DFT results

crystal & space group & system & method & remark & result \\
\hline
ordered NaSn$_{0.5}$Ge$_{0.5}$F$_{2}$Br & Pm & - & rSCAN & - & calculated bandgap energy 3.67 eV \\
Fr2SiCl6 & Fm-3m & S substituting for Cl, 1 in 24 & PBEsol & doubtful: the cell isn't fully relaxed & total magnetization of the cell 1 μ_B; highest spin magnetic moment among all atomic sites 0.490 μ_B \\
ordered Zr$_{0.625}$Ti$_{0.375}$N & P2/m & neutral antisite titanium on the zirconium sublattice (site 3 of 3), 32 atoms per supercell, pure elements as reference & HSE06 & doubtful: it includes the strain energy of another functional's geometry & ΔE$_{f}$ 0.39 eV \\
Ag$_{2}$CaLi$_{2}$As$_{2}$ & R$\bar{3}$m & (10$\bar{1}$1) face, 11.2 Å thick & r2SCAN & - & calculated smallest direct gap 0.398 eV \\
ScY$_{3}$O$_{6}$ & R$\bar{3}$ & indium on the yttrium site, 1 in every 12 substituted & r2SCAN & - & ΔE$_{sub}$ 5.48 eV \\
Pt$_{2}$Ta & Cmcm & (001) face, 7.1 Å thick & r2SCAN & - & E$_{surf}$ 1.93 J m⁻² \\
AgW$_{3}$ & Pm$\bar{3}$m & neutral antisite silver on the tungsten sublattice, 32 atoms/cell & r2SCAN & - & near-Fermi-level density of states (DOS, window half-width ≈ 0.4 eV) 0.550 states/eV per atom \\
Hf5AlSn2 & C2/c & Ta substituting for Hf (15-fold site), 1 in 20 & OFR2 & - & near-Fermi-level density of states (DOS, window half-width ≈ 0.4 eV) 0.784 states/eV per atom \\
ordered Mg$_{0.125}$Cd$_{0.875}$O & P3m1 & copper on the cadmium site (site 1 of 3), x_Cu = 7.14% & PBEsol & - & total magnetization of the cell 1.062 μ_B; highest spin magnetic moment among all atomic sites 0.600 μ_B \\
Sn$_{4}$Cu & P4/nbm & - & HSE06 & - & near-Fermi-level density of states (DOS, window half-width ≈ 0.2 eV) 0.375 states/eV per atom \\
ScSnF5 & C2/c & neutral F vacancy (next to 1 Sc and 1 Sn), 28-atom cell & HISS & - & calculated largest spacing between adjacent energy levels near the Fermi level 2.700 eV; calculated HOMO-LUMO gap 1.854 eV; total magnetization of the cell 1 μ_B; highest spin magnetic moment among all atomic sites 0.135 μ_B \\
Sc3AgIn2 & P4/mmm & (110) surface, 7.1 Å film & PET-MAD-S 1.6 (machine-learned potential) & - & E$_{surf}$ 1.15 J m⁻² \\
ZnRh$_{2}$Ge & P4/mmm & iridium on the rhodium site, 1 in every 16 substituted & HSE06 & - & ΔE$_{sub}$ 0.73 eV \\
FeIr2 & P21/m & neutral Fe vacancy, 24-atom cell & PBEsol+DMFT & - & long-time d-shell moment in the paramagnet (maximum over sites) 1.551 μ_B; maximum instantaneous local moment of a d shell 2.296 μ_B \\
Hf$_{3}$C$_{2}$ & C2/m & - & PBEsol & - & near-Fermi-level density of states (DOS, window half-width ≈ 0.4 eV) 0.470 states/eV per atom \\
MoCrCN & P$\bar{3}$m1 & (11$\bar{2}$0) face, 5.5 Å thick & PBEsol & doubtful: differences from other cells or methods may come from unequal k-meshes, smearings or other settings & highest spin magnetic moment among all atomic sites 0.931 μ_B \\
MnCrV$_{2}$Ta$_{2}$ & P4mm & - & r2SCAN & - & density 11.25 g/cc; mean nearest-neighbor separation 2.560 Å; mean bond length at the V site for 14-fold coordination 2.808 Å; mean bond length at the Ta site for 14-fold coordination 2.828 Å \\
AlGa$_{2}$PAs$_{2}$ & Imm2 & (010) face, 4.0 Å thick & HSE06@PBE & - & IP 5.83 eV \\
antiperovskite SnBa$_{3}$O & - & - & r²SCAN+rVV10 & - & calculated HOMO-LUMO gap 0.000 eV \\
Zn$_{2}$V$_{3}$N & P4$_{1}$32 & neutral zinc vacancy, 24 atoms/cell & BEEF-vdW & - & calculated HOMO-LUMO gap 0.000 eV \\
CuZrGeAs & P4/nmm & (100) face, 5.5 Å thick & HSE06 & - & near-Fermi-level density of states (DOS, window half-width ≈ 0.2 eV) 0.532 states/eV per atom \\
CaGeO$_{3}$ & R$\bar{3}$ & neutral germanium vacancy, 40 atoms per supercell, pure elements as reference & BLYP & doubtful: it includes the strain energy of another functional's geometry & ΔE$_{f}$ 9.74 eV \\
Zr2CoSi2 & C2/m & - & PBEsol & - & E$_{f}$ -0.98 eV/atom \\
SrSnF6 & Fm-3m & - & HSE06 & - & calculated largest spacing between adjacent energy levels near the Fermi level 8.103 eV; calculated HOMO-LUMO gap 8.103 eV \\